## C$_{9}$H$_{6}$Cd$_{2}$Cl$_{3}$N$_{7}$ (P2$_{1}$, No. 4)
r2SCAN meta-GGA results
non-SOC r2SCAN band gap: 3.52 eV